Compound & Space group & Case & Method & Result \\
\hline
MgBe4SiP2 & R-3m, No. 166 & - & r2SCAN & mass density 2.30 g/cm^3; cohesive energy (E_coh) 3.80 eV per atom \\
La(OH)3·H2O & P1, No. 1 & - & r2SCAN+D4 & net magnetization 0.00 μB/atom \\
Cu4TiSe4 & I-42m & - & r2SCAN+rVV10 & mass density 5.88 g/cm^3; cohesive energy (E_coh) 4.15 eV per atom \\
Ta2Nb2B3C & Cmcm, No. 63 & - & PBE & E_f -0.74 eV per atom \\
GaSCl & Pca2_1, No. 29 & - & HSE06 & computed VBM–CBM gap 4.53 eV \\
KFe4O7 & P312, No. 149 & element: K & r2SCAN+U & computed bandgap of the K-filled structure 2.33 eV \\
GdB2C & Cmmm & - & r2SCAN & E_f -0.51 eV per atom \\
CuBS2 & I-42d, No. 122 & shells: Cu 3d S 3p & PBE-1/2 on Cu 3d and S 3p & difference between the minimum direct gap and the fundamental gap in PBE-1/2 applied to Cu 3d and S 3p 0.01 eV \\
CuScTi2S6 & P-31m & - & r2SCAN+rVV10 & E_f -1.48 eV per atom \\
ordered Cs0.25K0.75F & I-43m, No. 217 & - & HSE06 & computed VBM–CBM gap 7.68 eV \\
Li2HgSc2Te5 & P3m1, No. 156 & - & HSE06 & computed VBM–CBM gap 0.81 eV \\
YOF (yttrium oxide fluoride) & Imma, No. 74 & - & r2SCAN & net magnetization 0.00 μB/atom \\
Ir2HfSi & P6_3/mmc, No. 194 & - & r2SCAN & average volume per atom 15.9 A^3/atom \\
Sr(OH)F (strontium hydroxide fluoride) & Cm, No. 8 & - & r2SCAN+rVV10 & E_f -2.82 eV per atom \\
Cs2NbOBr5 & I4mm & - & r2SCANh & average volume per atom 35.0 A^3/atom \\
NiAlBO4 & Imma & - & r2SCAN+U & E_f -2.31 eV per atom \\